According to SevenNet-0+D3(BJ) (machine-learned potential), ordered In₀.₅Ga₀.₅S (No. 186) has a volume per atom of 24.0 Å3/atom.
At the r²SCAN+D3(BJ) level, a 2D sheet of ZrPtS₂Se₂ (No. 6) (1L) (remark: doubtful) shows a conduction band minimum below the vacuum level of 4.97 eV.
According to PET-OMat-S (machine-learned potential), a neutral O vacancy (site 1 of 3) in theta-Al2O3 (C2/m) (30-atom cell, Al-rich) has a formation enthalpy of 1.43 eV.
At the PBE+D3(BJ) level, Hg₂SiO₄ (No. 70) shows an a of 6.531 Å, a b-axis length of 10.85 Å and a lattice parameter c of 11.38 Å.